Task: estimate the DFT (PBEsol) result for rhombohedral Al4C6Hf3 (R-3m, #166).
Answer: energy of formation -0.5 eV/atom